DFT results

With HSE06, we obtain for P substituting for O in YCu3O4 (Pm-3n) (1 in 16) a density of states within about 0.4 eV of the Fermi energy of 0.274 states/eV per atom.
Calculations on the (110) facet of tetragonal Hf4MnFe3 (P4/mmm, no. 123) (8.8 Å film) with PBEsol yield a workfunction of 4.4 eV.